First-principles data

Within revPBE, monoclinic Cd$_{3}$Zn$_{3}$Se$_{3}$TeS$_{2}$ in Cm is found to have a directionally averaged hole effective mass (harmonic mean) of 0.270 m₀ and a mixing energy relative to CdZnSeTe and CdZnSeS in the R3m structure of -2.059 meV/atom.
Within PBE+D3(BJ), a neutral vanadium vacancy (Vac$_{\mathrm{V}}$) in monoclinic GaVTe$_{4}$ in P2/m (24-atom cell) is found to have a mean radial shift ⟨Δr⟩ of the defect's first neighbours (negative if inward) of 0.012 Å and a largest host-atom relaxation distance of 0.269 Å.
Within EAM (force field), rhombohedral PtAg$_{3}$Cu$_{4}$ in R3m is found to have a C$_{44}$ of 32.55 GPa.
monoclinic V$_{4}$MoWO$_{16}$ in C2 was studied in PBEsol (remark: doubtful: it relaxed to a cell whose proportions differ from the given one's by over 8%), where its heat of formation equals -2.22 eV per atom.